Crystal, Symmetry, System, Method, Result
ZrTiO4 (zirconium titanate), "C2/m, no. 12", "(001) surface plane, d_slab = 7.2 Å", HSE06 hybrid DFT, VBM depth below vacuum 7.20 eV
In2NAs, Pmc21, "(110) surface, 16.9 Å film", r2SCAN meta-GGA, VBM depth below vacuum 5.08 eV
In4S3Se3, "C2, no. 5", -, DFT (PBEsol), average volume per atom 23.7 Å^3/atom
In9GaSn2 intermetallic, "P4/mmm, no. 123", "neutral antisite In on the Sn sublattice (InSn), supercell size: 24 atoms", HISS, electronic DOS in a window of about ±0.4 eV centered on the Fermi energy 0.419 states/eV per atom